monoclinic HfO2 [P21/c], Sc on Hf's site next to Ta on Hf's site, charge +1, spin 1/2, about C1 symmetry, nucleus: Hf with 7 O at 2.04 to 2.24 Å, 2.24 Å from the atom with the most spin by PBEsol on HSE06 geometries → integrated spin magnetization in the atom's Voronoi volume -0.009 electrons